Q: What does r²SCAN+rVV10 give for a 5-atom Mn cluster on bare GaAs(110) (remark: this method missed its lab check; reactions weren't searched for, so a lower one may exist)?
A: The energy of a form that breaks surface bonds, relative to the lowest intact form is 0.08 eV.

Task: estimate the r²SCAN+rVV10 result for a cluster of 5 iron atoms on hydroxylated monoclinic HfO2(-111) with terminal and bridging OH densities of 2.3 and 2.3 per nm² (remark: this method missed its lab check; reactions weren't searched for, so a lower one may exist).
Answer: energy of a form that breaks surface bonds, relative to the lowest intact form -1.13 eV